Simulation summary

formula, symmetry, case, functional, remark, result
CsNaZn3O4, Cm, -, DFT-LDA, doubtful: it includes the strain energy of another functional's geometry, formation enthalpy -1.80 eV per atom
ZnBi2, P-3m1, +5.4% shear strain between [1-100] and [0001], r²SCAN, doubtful, energy difference ΔE with respect to the unstrained lattice -6.822 meV per atom